AsS (P63mc) by r²SCAN+rVV10 (remark: doubtful: it includes the strain energy of another functional's geometry) => energy relative to the C2/c structure 605.9 meV/atom
Sb2O5 (Pbam) by LAK (remark: doubtful: it includes the strain energy of another functional's geometry) => energy relative to the C2/c structure 52.02 meV/atom
BiO2 (P42/mnm) by LAK (remark: doubtful: it includes the strain energy of another functional's geometry) => energy relative to the C2/c structure 96.37 meV/atom
KAlTe2 (I4/mcm) by AM05 (remark: doubtful: it includes the strain energy of another functional's geometry) => energy relative to the C2/c structure -10.97 meV/atom